Computed values

r²SCAN run on FeCoNi, (001) film, around 11 Å in thickness, indices relative to the ordered structure's axes, outermost Fe exchanged for Al finished: work function = 4.23 eV
BEEF-vdW run on Co₃Pt₅ (110) surface (space group P4/mmm), thickness t = 5.7 Å finished: work function = 5.42 eV